Simulation summary

Within r2SCAN+rVV10, one Zr atom on substrate-free monolayer 1H-MoSe<sub>2</sub> with an isolated O_Se point defect in the top Se sublayer (deposited from above, final relaxed position) is found to have a net Bader charge of Zr of 1.63 e, a local magnetic moment on the Zr atom from Hirshfeld partitioning of 0.34 Bohr magnetons, a net magnetic moment (spin) of 2 Bohr magnetons, a minimum Zr–O distance of 2.05 Å, a minimum Zr–Se distance of 2.48 Å and a minimum Zr–Mo distance of 2.71 Å.

a (100)-oriented freestanding β-Ga<sub>2</sub>O<sub>3</sub> (C2/m) film 6 cation layers thick (2×1 periodicity, unpassivated, Sc substituted for Ga at 1 per 35 Å² cell in cation layer 2 from the surface, orientation indexed to a = 12.2 Å, b = 3.0 Å, c = 5.8 Å) was studied in r2SCAN+rVV10 (remark: this method missed its lab check), where its E<sub>seg</sub> (vs. film center, < 0 favorable) equals -0.059 eV per Sc.

Within r2SCAN on r2SCAN+rVV10 geometries, a surface Hf atom (bonded to 6 O, and to Cl of the adsorbate; 1.1 Å below the adsorbate-free surface's top heavy atom; one of 2 alike) beside intact adsorbed HfCl4 on monoclinic HfO<sub>2</sub>(001) hydroxylated to 7.6 bridged OH groups/nm² (coverage = 0.95/nm2) (remark: partly dissociated, with a bond stretched by over 18%) is found to have a Bader charge on Hf in the ground state of 2.60 e, a q<sub>Bader</sub>(Hf) with the core hole (hole charge included) of 2.73 e and a spread of initial-state Hf 4f7/2 binding-energy shifts over like sites (maximum minus minimum) of 0.26 eV.

the gas-phase dissociative ionization e⁻ + Ta(NtBu)(NMe2)2 → Ta(NtBu)(NMe2) + NMe2⁺ (rearranged) + 2 e⁻ was studied in r2SCAN-D4//ωB97X-D3(BJ) (remark: not checked against measurements), where its reaction threshold energy from thermochemistry at 0 K equals 9.92 eV.

Within r2SCAN meta-GGA, an O atom (bonded to 1 In, 1 Ga and 2 Zn; 2.51 Å from the defect) at interstitial H (charge -1; as H on metal; nearest metals In at 1.8 Å, Ga at 2.2 Å, Zn at 2.6 Å, Zn at 2.7 Å and Ga at 2.9 Å) in amorphous In-Ga-Zn-O (In:Ga:Zn = 5:1:6) (remark: such values missed their lab check; a learned potential made the glass; usually not the lowest form at this charge; the sign means little, as η is near 1) is found to have a ¹⁷O C_Q of 1.52 MHz and a quadrupolar asymmetry of 0.90.

Within r2SCAN+rVV10, Ta_3 on clean β-Si<sub>3</sub>N<sub>4</sub>(0001) (lowest total energy among the structures sampled, no cluster-surface reaction) (remark: this method missed its lab check; an atom lies within the surface; the intact adatom is only metastable; rests on an intact structure that is metastable against reacting with the surface; the surface is metastable, as it has a lower form) is found to have an energy to remove one atom from the cluster as an isolated adatom of -0.60 eV.

Ge dangling bond back-bonded to three Ge atoms, plus added OH, near the HfO<sub>2</sub>/Ge(001) interface (0.4 Å beneath the top (001) surface of Ge in contact with HfO<sub>2</sub>, interface 1) was studied in HISS (remark: one site in one model; shallow levels aren't counted; a lower structure may be missing; the passivant also bonds to other atoms; includes a wider rearrangement of the stack), where its q for all E<sub>F</sub> within the Ge band gap equals 0.00 e.

Within B3LYP-D4/C-PCM with no outer waters, aqueous-phase [Ca(C<sub>6</sub>H<sub>5</sub>O<sub>2</sub>)(H<sub>2</sub>O)<sub>5</sub>]+ (pentagonal bipyramidal, singlet, ligand bound by 1 phenolic O and 1 phenolic OH, protonated at coordinated phenolic O; ligand, in any protonation state: catecholate) is found to have a highest ν<sub>harm</sub> of 3859 1/cm.

Within RPBE//r2SCAN+rVV10, the reaction SiH3Cl(g) → SiH2Cl* + H* (dissociative adsorption; SiH2Cl goes to the Ge rest atom and H to the Ge adatom) at an adatom and the nearest rest atom (bare Ge and bare Ge) on clean Ge(111)-(2×2) adatom reconstruction (cell cross-section 1.66 nm² parallel to the surface) (remark: r2SCAN+rVV10 missed its lab check on barriers) is found to have a barrier height referenced to the adsorbed state of 0.78 eV, an E<sub>TS</sub> relative to separated reactants of 0.97 eV, an activation energy of the reverse reaction of 0.30 eV and an E<sub>a</sub>,overall (largest energy increase from any state to a later one) of 0.97 eV.

Ge on Ga's site next to Mn on Ga's site in wurtzite GaN in P63mc (charge 0, spin 5/2, about C1 symmetry, nucleus: Ga with 4 N at 1.89 to 2.01 Å, 3.18 Å from the atom with the most spin) was studied in HSE06 hybrid DFT (remark: the isotropic part lacks core polarization), where its gallium-69 contact hyperfine constant equals 9.54 MHz and its dipolar hyperfine coupling T(⁶⁹Ga) (A∥ = A<sub>iso</sub> + 2T) equals 0.57 MHz.

Within a collision-limit estimate on ωB97M-V//PBE0-D3(BJ), the gas-phase reaction Zr(iPr)(OMe)3 → Zr(OMe)3 + iPr (remark: not checked against measurements) is found to have an upper-limit estimate of log10(k<sub>∞</sub> / s⁻¹) at T = 400 °C of -0.3.

Within PBEsol on r2SCAN geometries, Zn diffusion by exchange with a vacancy in ZrSi<sub>2</sub> in No. 63 (on Si's site, paired with a Si vacancy, axes c < a < b) (remark: not checked against measurements) is found to have a binding energy of the solute–vacancy pair (positive values mean binding) of -0.12 eV.

Within HSE06 (relaxed in HSE06), H interstitial in amorphous In-Sn-Zn-O (In:Sn:Zn = 3:1:2) (remark: a learned potential made the glass; not checked against measurements; the RPA puts such levels lower in energy; some of its traps are shallow in r2SCAN, and may ionise in a larger cell) is found to have a transition energy E(+1/-1), standard deviation over sites of 0.15 eV and a site-to-site variation (standard deviation) of the +1/-1 level, after any energetically favorable hop at each charge of 0.14 eV.

Interstitial C next to interstitial F in 4H-SiC in P63mc (in its lowest form at each charge) was studied in r2SCAN meta-GGA (remark: the spin is unsure; not checked against measurements), where its lowest principal elastic dipole moment at charge -1 and E<sub>F</sub> = E<sub>v</sub> (positive sign: defect expands the lattice) equals 17.2 eV, its intermediate principal double-force moment of the defect (elastic dipole, positive = expansive), charge -1, Fermi level at the top of the valence band equals 23.6 eV and its maximum principal elastic dipole, charge -1, E<sub>F</sub> − E<sub>VBM</sub> = 0 (positive for expansion) equals 34.6 eV.

Within HSE06 ΔSCF on r2SCAN+rVV10 geometries, an F atom (bonded to C, and to Al of the surface) of intact adsorbed octafluorocyclobutane on bare AlN (10-10) substrate (coverage = 1.08/nm2) (remark: not checked against measurements; less sure, as electrons probably drifted into a level that the hole pulls down) is found to have a chemical shift ΔE<sub>b</sub> of the fluorine 1s binding energy relative to fluorine bonded to carbon in C<sub>4</sub>F<sub>8</sub> vapour of -0.33 eV.

Within r2SCAN-D4//ωB97X-D3(BJ), the gas-phase reaction CoCp2 + Si(NH2)4 → Co(NH2)Cp + Si(NH2)3(cyclo[CHCHCHCHCH]) (second reactant: a molecular model of an amino group; surface modeled: silicon nitride) (remark: not checked against measurements; DFT didn't confirm the whole path; the saddle lies below the separated products; another of the model's groups binds in the highest saddle, which may lie too low; part of the path wasn't followed, so the barrier may be higher) is found to have a transition-state enthalpy at 298 K (relative to the separated reactants, doublet path) of 133.4 kJ/mol.